Computed values

r2SCAN gives La-substituted polar orthorhombic Hf$_{0.5}$Zr$_{0.5}$O$_2$ with La on 6.25% of cation sites and 1.56% of the O sites vacant to compensate it ((111) thin film under -3% biaxial strain, one quasirandom Hf$_{15}$Zr$_{15}$La$_2$O$_{63}$ supercell) (remark: not checked against measurements) a mean static permittivity (at fixed strain) of 25.1, a static permittivity normal to the film (at fixed strain) of 27.4, a mean optical permittivity of 4.83, a static permittivity along the long axis a (at fixed strain) of 20.4, a static permittivity along b (at fixed strain) of 24.8 and a static permittivity along the polar axis c (at fixed strain) of 30.0.
r2SCAN+rVV10 predicts that monoclinic (P21/c) ZrO2 with Er on 12.5% of the cation sites and compensating vacancies on 3.12% of the O sites (stress-free, one quasi-random Zr28Er4O62 cell) has a mean static permittivity (at fixed strain) of 19.2, a lowest principal static permittivity (at fixed strain) of 16.6, a middle principal static permittivity (at fixed strain) of 19.7 and a highest principal static permittivity (at fixed strain) of 21.4.
LDA gives rutile TiO$_2$ with 1 Ti replaced by Al and 1 by Sb in a supercell of 16 formula units (lowest arrangement found, stress-free, space group Fmm2, the ideal rutile cell's axes a ≤ b, single domain at 0 K and fixed strain) (remark: the same calculation in r2SCAN+rVV10 missed its lab check; functionals disagree over twofold along one direction; the cell is polar, so this may be a frozen ferroelectric's response; undoped rutile TiO2 comes out much too soft) a mean static permittivity of 167, a static permittivity along a of 138, a static permittivity along b of 138 and a static permittivity along c of 225.
HSE06 predicts that t-phase ZrO$_2$ (P42/nmc) doped with 3.12% Al (cation-site basis) and 1.56% F (anion-site basis) (unstressed, disorder represented by a single Zr$_{31}$AlO$_{63}$F quasirandom cell) (remark: the same calculation in r2SCAN+rVV10 missed its lab check) has a mean static permittivity (at fixed strain) of 49.0, a lowest principal static permittivity (at fixed strain) of 18.8, a middle principal static permittivity (at fixed strain) of 63.8 and a highest principal static permittivity (at fixed strain) of 64.5.
HSE06 gives monoclinic (P21/c) ZrO2 with Sc on 6.25% of the cation sites and compensating vacancies on 1.56% of the O sites (stress-free, one quasi-random Zr30Sc2O63 cell) a mean static permittivity (at fixed strain) of 18.9, a lowest principal static permittivity (at fixed strain) of 16.3, a middle principal static permittivity (at fixed strain) of 19.6 and a highest principal static permittivity (at fixed strain) of 20.9.
r2SCAN+rVV10 with PBEsol's Born charges and ε∞ gives perovskite BaTiO3 with 2 Y for Ba and 1 Ba vacancy in 8 formula units (lowest arrangement found, stress-free, space group P4mm, pseudocubic axes a ≤ b ≤ c, single domain at 0 K and fixed strain) (remark: this method missed its lab check; functionals give different forms of the perovskite cell; the cell is polar, so this may be a frozen ferroelectric's response) a mean static permittivity of 40.6, a static permittivity along a of 52.8, a static permittivity along b of 52.8 and a static permittivity along c of 16.2.
PBEsol gives La,Ce-codoped polar orthorhombic (Pca2_1) Hf$_{0.5}$Zr$_{0.5}$O$_2$ with La on 6.25% and Ce on 3.12% of the cation sites and compensating vacancies on 1.56% of the O sites (unstressed, disorder represented by a single Zr$_{15}$Hf$_{14}$La$_2$CeO$_{63}$ quasirandom cell) a mean static permittivity (at fixed strain) of 26.3, a static permittivity along the long axis a (at fixed strain) of 22.8, a static permittivity along b (at fixed strain) of 28.0 and a static permittivity along the polar axis c (at fixed strain) of 28.1.
r2SCAN+rVV10 gives P42/nmc HfO$_2$ containing 1.56% uncompensated V_O per O site (in-plane lattice fixed to that of the (001)-oriented polar phase under -2% biaxial strain, own lowest-energy orientation, Hf$_{32}$O$_{63}$ supercell) (remark: this method missed its lab check; functionals disagree widely) a mean static permittivity (at fixed strain) of 71.7, a static permittivity normal to the film (at fixed strain, with its fourfold axis along the film's normal) of 16.7, a lowest principal static permittivity (at fixed strain) of 16.7, a middle principal static permittivity (at fixed strain) of 81.6 and a highest principal static permittivity (at fixed strain) of 116.7.
r2SCAN gives monoclinic (P21/c) Hf0.75Zr0.25O2 (stress-free, one quasi-random Hf24Zr8O64 cell) a mean static permittivity (at fixed strain) of 18.2, a lowest principal static permittivity (at fixed strain) of 15.0, a middle principal static permittivity (at fixed strain) of 18.9 and a highest principal static permittivity (at fixed strain) of 20.8.
LDA gives rutile TiO$_2$ with 3 Ti replaced by Ga and 3 by Ta in a supercell of 8 formula units (one quasi-random cell, stress-free, space group Imm2, the ideal rutile cell's axes a ≤ b, single domain at 0 K and fixed strain) (remark: the same calculation in r2SCAN+rVV10 missed its lab check; undoped rutile TiO2 comes out much too soft) a mean static permittivity of 44.4, a static permittivity along a of 51.1, a static permittivity along b of 51.1 and a static permittivity along c of 31.1.
PBEsol predicts that perovskite SrTiO3 with 3 Ba for Sr in 4 formula units (lowest arrangement found, (001) film at 0% biaxial strain, space group Pm, pseudocubic axes a ≤ b, single domain at 0 K and fixed strain) (remark: the same calculation in r2SCAN+rVV10 missed its lab check; functionals disagree over twofold along one direction; for one orientation of the dopants; the cell is polar, so this may be a frozen ferroelectric's response; omits the quantum motion that keeps real SrTiO3 non-polar) has a mean static permittivity of 79.0, a static permittivity normal to the film of 78.9, a static permittivity along a of 79.0, a static permittivity along b of 79.0 and a static permittivity along c of 78.9.
r2SCAN predicts that t-ZrO$_2$:Ca (P42/nmc) with 6.25% Ca on the cation sublattice and 3.12% charge-compensating V_O on the O sublattice (-2% biaxial strain relative to the polar phase's (001) plane, lowest-energy orientation for this phase, one Zr$_{30}$Ca$_2$O$_{62}$ SQS cell) (remark: the same calculation in r2SCAN+rVV10 missed its lab check) has a mean static permittivity (at fixed strain) of 37.9, a static permittivity normal to the film (at fixed strain, with its fourfold axis along the film's normal) of 22.3, a lowest principal static permittivity (at fixed strain) of 22.1, a middle principal static permittivity (at fixed strain) of 45.0 and a highest principal static permittivity (at fixed strain) of 46.7.
PBEsol predicts that t-Hf$_{0.5}$Zr$_{0.5}$O$_2$:Ba (P42/nmc) with 3.12% Ba on the cation sublattice and 1.56% charge-compensating V_O on the O sublattice (-1% biaxial strain relative to the polar phase's (111) plane, lowest-energy orientation for this phase, one Zr$_{16}$Hf$_{15}$BaO$_{63}$ SQS cell) (remark: the same calculation in r2SCAN+rVV10 missed its lab check; the tetragonal cell is distorted, and is tetragonal only on average) has a mean static permittivity (at fixed strain) of 30.7, a static permittivity normal to the film (at fixed strain, with its fourfold axis at about 55° to the film's normal) of 31.6, a lowest principal static permittivity (at fixed strain) of 28.0, a middle principal static permittivity (at fixed strain) of 31.3 and a highest principal static permittivity (at fixed strain) of 32.9.
r2SCAN+rVV10 predicts that polar orthorhombic (Pca21) HfO2 with Sr on 6.25% of the cation sites and compensating vacancies on 3.12% of the O sites, with the dopants filling adjacent cation planes in turn, normal to the polar phase's b axis (stress-free, Hf30Sr2O62 cell) has a mean static permittivity (at fixed strain) of 21.3, a static permittivity along the long axis a (at fixed strain) of 19.9, a static permittivity along b (at fixed strain) of 21.6 and a static permittivity along the polar axis c (at fixed strain) of 22.3.
LDA gives HfO$_2$ in the monoclinic P21/c phase with cation-site fractions of 6.25% La and 6.25% Y and a compensating O-site vacancy fraction of 3.12% (unstressed, disorder represented by a single Hf$_{28}$La$_2$Y$_2$O$_{62}$ quasirandom cell) a mean static permittivity (at fixed strain) of 18.4, a lowest principal static permittivity (at fixed strain) of 15.8, a middle principal static permittivity (at fixed strain) of 19.3 and a highest principal static permittivity (at fixed strain) of 20.3.
r2SCAN gives monoclinic (P21/c) Hf0.5Zr0.5O2 with Sb on 18.8% of the cation sites and compensating vacancies on 4.69% of the O sites (stress-free, one quasi-random Hf13Zr13Sb6O61 cell) a mean static permittivity (at fixed strain) of 22.4, a lowest principal static permittivity (at fixed strain) of 19.0, a middle principal static permittivity (at fixed strain) of 22.3 and a highest principal static permittivity (at fixed strain) of 25.7.
r2SCAN predicts that t-Hf$_{0.5}$Zr$_{0.5}$O$_2$:Y (P42/nmc) with 6.25% Y on the cation sublattice and 1.56% charge-compensating V_O on the O sublattice (-2% biaxial strain relative to the polar phase's (001) plane, lowest-energy orientation for this phase, one Hf$_{15}$Zr$_{15}$Y$_2$O$_{63}$ SQS cell) (remark: the same calculation in r2SCAN+rVV10 missed its lab check) has a mean static permittivity (at fixed strain) of 40.3, a static permittivity normal to the film (at fixed strain, with its fourfold axis in the film's plane) of 51.2, a lowest principal static permittivity (at fixed strain) of 20.6, a middle principal static permittivity (at fixed strain) of 46.6 and a highest principal static permittivity (at fixed strain) of 53.7.
PBEsol predicts that Si-doped polar orthorhombic ZrO$_2$ (Pca2₁) with Si on 6.25% of cation sites ((111) thin film under +1% biaxial strain, one quasirandom Zr$_{30}$Si$_2$O$_{64}$ supercell) (remark: not checked against measurements) has a mean static permittivity (at fixed strain) of 28.3, a static permittivity normal to the film (at fixed strain) of 29.2, a mean optical permittivity of 5.36, a static permittivity along the long axis a (at fixed strain) of 21.4, a static permittivity along b (at fixed strain) of 31.5 and a static permittivity along the polar axis c (at fixed strain) of 32.1.
r2SCAN+rVV10 gives m-phase ZrO$_2$ (P21/c), Ca dopant at 3.12% of cation sites, O vacancies at 1.56% (charge-compensating) and 1.56% (uncompensated) of O sites (unstressed, disorder represented by a single Zr$_{31}$CaO$_{62}$ quasirandom cell) (remark: not checked against measurements) a mean static permittivity (at fixed strain) of 19.7, a mean optical permittivity of 5.03, a lowest principal static permittivity (at fixed strain) of 16.2, a middle principal static permittivity (at fixed strain) of 20.7 and a highest principal static permittivity (at fixed strain) of 22.1.
LDA gives t-phase Hf$_{0.5}$Zr$_{0.5}$O$_2$ (space group P42/nmc) with 6.25 cation% Ti (+2% biaxial strain relative to the polar phase's (111) plane, lowest-energy orientation for this phase, one Hf$_{15}$Zr$_{15}$Ti$_2$O$_{64}$ SQS cell) (remark: the same calculation in r2SCAN+rVV10 missed its lab check; the tetragonal cell is distorted, and is tetragonal only on average) a mean static permittivity (at fixed strain) of 36.8, a static permittivity normal to the film (at fixed strain, with its fourfold axis at about 55° to the film's normal) of 28.5, a lowest principal static permittivity (at fixed strain) of 20.0, a middle principal static permittivity (at fixed strain) of 34.0 and a highest principal static permittivity (at fixed strain) of 56.3.
LDA gives O-deficient, La-doped monoclinic ZrO$_2$ (P21/c), 6.25% of cation sites holding La and 1.56% of O sites empty for charge neutrality (-3% biaxial strain relative to the polar phase's (001) plane, lowest-energy orientation for this phase, one Zr$_{30}$La$_2$O$_{63}$ SQS cell) (remark: not checked against measurements) a mean static permittivity (at fixed strain) of 19.2, a static permittivity normal to the film (at fixed strain, with its long axis along the film's normal and its twofold axis in the film's plane) of 16.9, a mean optical permittivity of 5.35, a lowest principal static permittivity (at fixed strain) of 16.8, a middle principal static permittivity (at fixed strain) of 19.8 and a highest principal static permittivity (at fixed strain) of 21.0.
r2SCAN+rVV10 with PBEsol's Born charges and ε∞ gives rutile-type TiO$_2$ ((110) film at +2% biaxial strain, space group Ima2, the ideal rutile cell's axes a ≤ b, single domain at 0 K and fixed strain) (remark: this method missed its lab check; functionals disagree on how polar it is; the cell is polar, so this may be a frozen ferroelectric's response; undoped rutile TiO2 comes out much too soft) a mean static permittivity of 550, a static permittivity normal to the film of 137, a static permittivity along a of 153, a static permittivity along b of 153 and a static permittivity along c of 1360.
r2SCAN gives tetragonal P42/nmc HfO$_2$ with La and W substituting 12.5% and 6.25% of the cations, respectively (unstressed, disorder represented by a single Hf$_{26}$La$_4$W$_2$O$_{64}$ quasirandom cell) (remark: the same calculation in r2SCAN+rVV10 missed its lab check; the tetragonal cell is distorted, and is tetragonal only on average) a mean static permittivity (at fixed strain) of 35.6, a lowest principal static permittivity (at fixed strain) of 22.7, a middle principal static permittivity (at fixed strain) of 39.5 and a highest principal static permittivity (at fixed strain) of 44.6.
PBEsol gives a rutile TiO$_2$ supercell (8 formula units) containing 1 interstitial H plus 1 Al substituting for Ti (minimum-energy arrangement among those tried, (001) film, biaxial in-plane strain = +2%, P1, ideal rutile coordinate system with a ≤ b, monodomain, strain clamped, T = 0 K) (remark: the same calculation in r2SCAN+rVV10 missed its lab check; the cell is polar, so this may be a frozen ferroelectric's response; undoped rutile TiO2 comes out much too soft) a mean static permittivity of 108, a static permittivity normal to the film of 183, a static permittivity along a of 73.2, a static permittivity along b of 68.1 and a static permittivity along c of 183.
r2SCAN+rVV10 gives monoclinic Hf$_{0.5}$Zr$_{0.5}$O$_2$ (P21/c) alloyed with Ce at 6.25% of the metal sites (0% biaxial strain relative to the polar phase's (001) plane, lowest-energy orientation for this phase, one Hf$_{15}$Zr$_{15}$Ce$_2$O$_{64}$ SQS cell) (remark: not checked against measurements) a mean static permittivity (at fixed strain) of 19.4, a static permittivity normal to the film (at fixed strain, with its long axis along the film's normal and its twofold axis in the film's plane) of 16.4, a mean optical permittivity of 4.89, a lowest principal static permittivity (at fixed strain) of 16.1, a middle principal static permittivity (at fixed strain) of 20.6 and a highest principal static permittivity (at fixed strain) of 21.6.
r2SCAN predicts that tetragonal P42/nmc HfO$_2$ with Al and Ta substituting 3.12% and 3.12% of the cations, respectively (unstressed, disorder represented by a single Hf$_{30}$AlTaO$_{64}$ quasirandom cell) (remark: the same calculation in r2SCAN+rVV10 missed its lab check; the tetragonal cell is distorted, and is tetragonal only on average; the cell is held, and may deform if free; functionals disagree widely) has a mean static permittivity (at fixed strain) of 30.3, a lowest principal static permittivity (at fixed strain) of 17.3, a middle principal static permittivity (at fixed strain) of 23.9 and a highest principal static permittivity (at fixed strain) of 49.6.
HSE06 gives polar orthorhombic (Pca21) ZrO2 with Ba on 3.12% of the cation sites and Ta on 6.25% of the cation sites (stress-free, one quasi-random Zr29Ta2BaO64 cell) a mean static permittivity (at fixed strain) of 26.7, a static permittivity along the long axis a (at fixed strain) of 22.4, a static permittivity along b (at fixed strain) of 29.7 and a static permittivity along the polar axis c (at fixed strain) of 28.0.
PBEsol gives Be-alloyed rock-salt MgO containing 2 Be in place of Mg per 16 formula units (one quasi-random cell, (111) film clamped to the lattice of VN, space group P1, pseudocubic axes a ≤ b ≤ c, single domain at 0 K and fixed strain) (remark: the same calculation in r2SCAN+rVV10 missed its lab check; r2SCAN+rVV10 misses the rise in permittivity seen in real (Be,Mg)O films) a mean static permittivity of 10.4, a static permittivity normal to the film of 9.96, a static permittivity along a of 9.92, a static permittivity along b of 10.3 and a static permittivity along c of 10.9.
LDA predicts that polar orthorhombic (Pca21) Hf0.5Zr0.5O2 with La on 3.12% of the cation sites, Sc on 3.12% of the cation sites and compensating vacancies on 1.56% of the O sites (stress-free, one quasi-random Hf15Zr15LaScO63 cell) has a mean static permittivity (at fixed strain) of 23.3, a static permittivity along the long axis a (at fixed strain) of 20.6, a static permittivity along b (at fixed strain) of 24.6 and a static permittivity along the polar axis c (at fixed strain) of 24.6.
PBEsol gives O-deficient, Ca-doped monoclinic ZrO$_2$ (P21/c), 3.12% of cation sites holding Ca and 1.56% of O sites empty for charge neutrality (+3% biaxial strain relative to the polar phase's (001) plane, lowest-energy orientation for this phase, one Zr$_{31}$CaO$_{63}$ SQS cell) (remark: not checked against measurements) a mean static permittivity (at fixed strain) of 20.8, a static permittivity normal to the film (at fixed strain, with its long axis in the film's plane and its twofold axis in the film's plane) of 22.7, a mean optical permittivity of 5.20, a lowest principal static permittivity (at fixed strain) of 17.8, a middle principal static permittivity (at fixed strain) of 21.8 and a highest principal static permittivity (at fixed strain) of 22.8.
PBEsol gives t-HfO$_2$:Sr (P42/nmc) with 3.12% Sr on the cation sublattice and 1.56% charge-compensating V_O on the O sublattice (+2% biaxial strain relative to the polar phase's (111) plane, lowest-energy orientation for this phase, one Hf$_{31}$SrO$_{63}$ SQS cell) (remark: the same calculation in r2SCAN+rVV10 missed its lab check; the tetragonal cell is distorted, and is tetragonal only on average) a mean static permittivity (at fixed strain) of 29.7, a static permittivity normal to the film (at fixed strain, with its fourfold axis at about 55° to the film's normal) of 27.2, a lowest principal static permittivity (at fixed strain) of 20.9, a middle principal static permittivity (at fixed strain) of 28.6 and a highest principal static permittivity (at fixed strain) of 39.5.
HSE06 gives Yb-substituted polar orthorhombic ZrO$_2$ with Yb on 12.5% of cation sites and 3.12% of the O sites vacant to compensate it (unstressed, disorder represented by a single Zr$_{28}$Yb$_4$O$_{62}$ quasirandom cell) (remark: the polar phase is strongly distorted; linear only in small fields) a mean static permittivity (at fixed strain) of 28.6, a static permittivity along the long axis a (at fixed strain) of 22.1, a static permittivity along b (at fixed strain) of 26.8 and a static permittivity along the polar axis c (at fixed strain) of 36.9.